Formula & Case & Method & Remark & Result \\
\hline
gaseous Mo(CO)2(PH3) & name: dicarbonyl(phosphine)molybdenum & ωB97M-V//ωB97X-D3(BJ) & a ground state's spin is unsure & cation relaxation energy (E$_{relaxed}$ − E$_{neutral}$ geometry) -0.35 eV \\
bcc W(110) / 7 atomic planes of N-terminated rock-salt TiN(111) / fcc Cu(111) junction & bottom/middle/top, surface cell ratio 10:9:12, ε$_{max}$ = 2.2%, in-plane rotation of close-packed rows between adjacent crystals 0° (lower interface), 29° (upper interface) & r2SCAN & this method missed its lab check; an idealized interface & work of adhesion of the interface between the lower W and the TiN layer 4.83 J m⁻²; interface work of adhesion, TiN/top Cu 2.10 J m⁻² \\
ZrO$_2$ (Pca2₁) doped with Ti at 18.8% of the cation sublattice & fully relaxed, single Zr$_{26}$Ti$_6$O$_{64}$ SQS & r2SCAN+rVV10 & not checked against measurements; uncertain, as one strain is very soft & K$_{VRH}$ 105 GPa; G$_H$ 85 GPa \\
Cl-covered Si(001)-2×1 & neutral Sb atom on Si's site, 2.36 nm² cell & r2SCAN+rVV10 & - & avg. Sb-host bond length (top atomic layer) 2.66 Å; bond length averaged over all bonds from a second-atomic-layer Sb atom to the host lattice 2.59 Å; mean length of the Sb atom's bonds to the host (in the third atomic layer (between the dimer rows)) 2.58 Å; mean length of the Sb atom's bonds to the host (in the third atomic layer (under a dimer row)) 2.56 Å; mean length of the Sb atom's bonds to the host (in the fourth atomic layer (between the dimer rows)) 2.58 Å; mean length of the Sb atom's bonds to the host (in the fourth atomic layer (under a dimer row)) 2.54 Å \\
the reaction COOH* → CO2* + H* on N/Ti-terminated TiN(100) & - & optB88-vdW//rev-vdW-DF2 & the same calculation in rev-vdW-DF2 missed its lab check & E$_{TS}$ − E$_{IS}$, with the adsorbed reactant as initial state 1.08 eV \\
monoclinic HfO$_2$ & Ru$_{Hf}$, μ$_{tot}$(q = +1) = 3 μB, μ$_{tot}$(q = 0) = 2 μB & r2SCAN & the host also self-traps holes; such barriers missed their lab check, and real ones can be far lower & classical hole trapping barrier from configuration-coordinate potential energy curves, defect charge 0 before capture 0.18 eV; Marcus hole-capture barrier, q = 0 0.15 eV \\
a-InGaZnO (In:Ga:Zn = 4:2:3) & Ga atom (bonded to 4 O; 3.24 Å from the defect) at interstitial H (charge +1; as a hydroxyl; nearest metals Zn at 2.5 Å, In at 2.6 Å, In at 2.9 Å, In at 3.1 Å and Ga at 3.2 Å) & LAK on r2SCAN geometries & such values missed their lab check; a learned potential made the glass & ⁷¹Ga quadrupole coupling constant (C_Q) 16.1 MHz \\
gaseous BH(NEtMe) & name: (ethylmethylamido)hydridoboron & ωB97M-V//ωB97X-D3(BJ) & not checked against measurements & IP_vert 7.33 eV; adiabatic ionization potential 6.08 eV \\
OH adsorbed on bare Ir(111) & coverage 0.98 per nm², intact & RPBE & the same calculation in r2SCAN+rVV10 missed its lab check & adsorption energy E$_{ads}$ (negative = exothermic) -2.23 eV \\
monoclinic Ga$_2$O$_3$ & Ge$_{Ga}$-N$_{O}$, charge 0, on the Ga site with 4 O at 1.84 to 1.87 Å and the O site with 4 Ga at 1.87 to 2.07 Å, atom: Ge with 1 N at 1.79 Å and 3 O at 1.79 to 1.80 Å, part of the defect & PBEsol ΔSCF on r2SCAN geometries & such values missed their lab check & Ge 2p core-level binding energy shift relative to substitutional Ge on the Ga site in charge state +1 -0.86 eV \\
Ge–Ge oxidation by H$_2$O$_2$(aq) in the GeH$_2$F-GeH$_3$ cluster model of Ge & with 3 extra water molecules treated explicitly, 1 mol L⁻¹ etchant, oxidation via a multistep mechanism & ωB97M-V/C-PCM//B3LYP-D4 & this method missed its lab check; the change with temperature is unreliable; ωB97M-V's barriers for Ge and SiGe are far above those from measured etch rates & log10 of the pseudo-first-order Eyring rate constant per bond in s⁻¹ at 80 °C and 1 mol/L etchant -7.8 \\
elementary step AlHCl* → AlCl* + H* at the Al/Sc-terminated (111) surface of Al$_3$Sc & - & rev-vdW-DF2 & - & aluminum-hydrogen distance in the activated complex (bond being broken) 2.32 Å; absolute value of the transition-state imaginary frequency, frozen slab 479 cm-1; net Bader charge of the adsorbate at the transition state -0.93 e; ΔZPE‡ (forward) -0.06 eV \\
orthorhombic antipolar Hf$_{0.5}$Zr$_{0.5}$O$_2$ (space group No. 61, Pbca) containing neodymium on 12.5% of its cation sites and charge-balancing oxygen vacancies on 3.12% of its O sites & fully relaxed, single Hf$_{14}$Zr$_{14}$Nd$_4$O$_{62}$ SQS & LDA & not checked against measurements & min(a$_{pc}$, b$_{pc}$, c$_{pc}$) 5.057 Å; intermediate pseudocubic lattice parameter 5.103 Å; longest pseudocubic lattice constant 5.195 Å \\
polar orthorhombic (Pca21) ZrO2 with Si on 12.5% of the cation sites, with the dopants filling adjacent cation planes in turn, normal to the polar phase's a axis & stress-free, Zr28Si4O64 cell, single domain, axis 1 the long one and 3 along the polarization as counted from fluorite & HSE06 & not checked against measurements & elastic constant C$_{11}$ 311 GPa; elastic constant C$_{22}$ 380 GPa; elastic constant C$_{33}$ 381 GPa; elastic constant C$_{23}$ 143 GPa; elastic constant C$_{13}$ 103 GPa; elastic constant C$_{12}$ 137 GPa \\
defect complex of an oxygen vacancy and an added sulfur atom near the a-SiO$_2$/a-InGaZnO$_4$ heterointerface (model 2) & depth in a-SiO$_2$ = 0.4 Å, relative to interface 1 & HSE06 & one site in one model; this method missed its lab check & isotropic S-33 hyperfine coupling constant of the atom with the largest spin density, charge state +3 16.8 MHz \\
gas-phase dissociative ionization e⁻ + CH3C≡CH → CH3CC⁺ (rearranged) + H + 2 e⁻ & parent molecule: propyne & B2GP-PLYP-D3(BJ)//ωB97X-D3(BJ) & this method's mean absolute error is over its lab check's limit & thermodynamic threshold energy at 0 K 14.35 eV \\
clean InN(0001)-(2×2) surface with In adatoms & reaction H2O(g) → OH* + H* (dissociative adsorption; OH goes to the In rest atom and H to the In adatom) at an adatom and the nearest rest atom (bare In and bare In), 1.30 nm² slab cell & r2SCAN+rVV10 & not checked against measurements & adsorption energy prior to reaction, negative for binding -1.05 eV; ΔE$_{rxn}$ from the separated reactants to the product -1.71 eV \\
Si–C cleavage reaction Si(OSiH$_3$)$_3$–CH$_3$ + OH⁻ + N(CH$_3$)$_4$⁺ in water (cluster model of low-κ OSG) & 3 more waters included explicitly, 1 mol dm⁻³ etchant with its components already associated, proceeds associatively & ωB97M-V/C-PCM//B3LYP-D4 & this method missed its lab check & Δ‡G at 25 °C (greatest increase from the reactants or any preceding local minimum) 117.8 kJ mol⁻¹; log10 of the Eyring rate constant per bond (s⁻¹) at 25 °C and 1 M preassociated etchant -7.8 \\
gaseous BrF3 & - & PBE0-D3(BJ) & - & electric dipole moment 1.29 D; highest occupied molecular orbital (HOMO) energy -9.41 eV; calculated HOMO–LUMO gap 5.46 eV; zero point energy 16.3 kJ mol⁻¹; S°(298 K) 295 J/(mol K); calculated harmonic wavenumber of the strongest IR absorption band 620 cm-1 \\
amorphous oxide of In and Ga in the atomic ratio 1:2 & O atom (bonded to 3 Ga at 1.83 to 1.95 Å), pristine structure from quench run 1 & LAK on r2SCAN geometries & such values missed their lab check; a learned potential made the glass & electric quadrupole coupling constant C_Q of the O-17 nucleus 4.07 MHz \\
Cu$_2$O(100) surface bearing 5.6 bridging OH groups per nm², representing the native oxide of copper & reaction O-H* + Ta(NMe2)5 → O-Ta(NMe2)4* + HNMe2 (Ta(NMe2)5 = pentakis(dimethylamido)tantalum), 1.43 nm² supercell, gas pressure 10 Pa & transition-state theory on optB88-vdW//r2SCAN+rVV10 & r2SCAN+rVV10 missed its lab check on sticking probabilities & log10(net TOF / s⁻¹) at 150 °C, without competing reactions 4.1; log10(net TOF / s⁻¹) at 250 °C, without competing reactions 3.9; log10(net TOF / s⁻¹) at 350 °C, without competing reactions 3.2; log10(net TOF / s⁻¹) at 450 °C, without competing reactions 2.3 \\
Mg on free-standing graphene with a 21.8° tilt GB (5-7 defects) & - & RPBE on r2SCAN+rVV10 geometries & the same calculation in r2SCAN+rVV10 missed its lab check & maximum binding energy over all sites, relative to the free atom (positive = bound) -0.57 eV; E$_{TS}$ (through-sheet penetration, free atom = 0) 6.42 eV; energy change from an adatom on the pristine sheet to the most stable site 0.52 eV; relative energy of the pass-through transition state (zero: adatom on pristine sheet) 6.36 eV \\
AlN & Co$_{i}$ & r2SCAN & - & nearest-neighbour Co–N distance, charge state +3 2.03 Å; nearest-neighbour Co–N distance, charge state +1 2.06 Å; nearest-neighbour Co–N distance, charge state 0 1.88 Å; nearest-neighbour Co–N distance, charge state -1 1.95 Å \\
SiH$_3$ adsorbed on the Si-terminated CoSi$_2$(111) surface precovered with 16.1 Si atoms/nm² & simulation cell of 1.12 nm² in the surface plane & RPBE//rev-vdW-DF2 & the same calculation in rev-vdW-DF2 missed its lab check on clean surfaces & formation energy (reference species: SiH$_4$(g), H$_2$(g)) -0.35 eV; coverage-induced change in adsorption energy from the clean surface (positive if weaker) 0.10 eV \\